Simulation summary

rev-vdW-DF2//r2SCAN+rVV10 predicts that the reaction BuSH → C4H9S* + H* (BuSH = butanethiol) on clean (110) facet of Mo (slab cell with a surface area of 1.12 nm²) (remark: r2SCAN+rVV10 missed its lab check on barriers) has an activation barrier (from the adsorbed state) of 0.16 eV and a transition-state energy (relative to the separated reactants) of -1.70 eV.